Crystal	Symmetry	Method	Remark	Result
CsPrS₂	P6₃/mmc, hexagonal	r²SCAN+rVV10	4f levels left out	distance to the convex hull 0.0 meV per atom; calculated density 4.48 g/cm^3
SrMoO₃(SeO₃)	P1̄, triclinic	r²SCAN + spin-orbit coupling	-	hole-band spin splitting 0.00 meV; valence-band spin-splitting coefficient α 0.00 eV Å; magnitude of the conduction-band spin splitting 0.00 meV; CB spin-splitting coefficient α 0.00 eV Å
Ga	Cmcm	DFT (r2SCAN)	-	real part of the dielectric constant at a wavelength of 633 nm -35; imaginary part of the dielectric constant at a wavelength of 633 nm 47
CsVF₅	C2/c, monoclinic	r²SCAN+U	-	depth of the other spin channel's band edge below the valence band maximum 2.28 eV; width of the fully spin-polarized energy window above the CBM 0.70 eV